Calculated properties

## O<sub>2</sub>Ru in P4<sub>2</sub>/mnm, no. 136, cleavage along the (110) plane, structure type: rutile, bulk interlayer distance at the cut: 0.70 Å, termination: O on each side
r2SCAN results
remark: alternating moments, which are left out, would lower it
cohesive stress at a rigid separation of 1.05 Å: 14.6 GPa
cohesive stress at a rigid separation of 1.4 Å: 8.20 GPa
cohesive stress at a rigid separation of 1.9 Å: 3.57 GPa
cohesive stress at a rigid separation of 2.6 Å: 1.20 GPa
cohesive stress at a rigid separation of 3.6 Å: 0.34 GPa

## Rh in Fm-3m, no. 225, (111) cleavage through a layer of substitutional Ta on Rh sites, Ta coverage 4.0 atoms nm⁻² or 1 per 4 primitive 1×1 cells, no net cell charge, cleavage through a 2.19 Å interlayer gap
r2SCAN results
remark: r2SCAN probably overstates the clean faces' magnetism
cohesive stress at a rigid separation of 2.2 Å: 5.59 GPa